Computed values

| Crystal | Symmetry | Functional | Remark | Result |
|---|---|---|---|---|
| CaLaGaS₄ | #11 | SevenNet-l3i5 (machine-learned potential) | - | maximum phonon frequency at Γ (simulation cell) 368.3 cm^-1 |
| Sn₂Ge₄Te₃S₃ | #6 | MACE-MPA-0 (machine-learned potential) | doubtful: it relaxed to a cell whose proportions differ from the given one's by over 8% | maximum phonon frequency at Γ (simulation cell) 229.9 cm^-1; mixing energy relative to SnGe₂Te₃ and SnGe₂S₃ in the P21/m structure 22.64 meV atom⁻¹ |
| SrCaZr₂N₄ | #74 | MACE-MPA-0 (machine-learned potential) | - | maximum phonon frequency at Γ (simulation cell) 624.4 cm^-1 |
| Zr₅Ni₃ | #115 | SevenNet-0 (machine-learned potential) | - | maximum phonon frequency at Γ (simulation cell) 251.1 cm^-1 |
| Ca₆Sc₂N₂Bi₃Sb | #5 | PET-OMat-S (machine-learned potential) | - | maximum phonon frequency at Γ (simulation cell) 460.1 cm^-1; mixing energy relative to Ca₃ScNSb₂ and Ca₃ScNBi₂ in the Immm structure 0.974 meV atom⁻¹ |
| Cu₃InTiSe₄ | #215 | MACE-MPA-0 (machine-learned potential) | - | maximum phonon frequency at Γ (simulation cell) 296.4 cm^-1 |
| Ba4SnTe3S12 | Pm | PET-OMat-S (machine-learned potential) | - | maximum phonon frequency at Γ (simulation cell) 354.0 cm^-1 |
| Sn₃SiO₈ | #115 | rigid-ion Morse (force field) | - | maximum phonon frequency at Γ (simulation cell) 984.1 cm^-1 |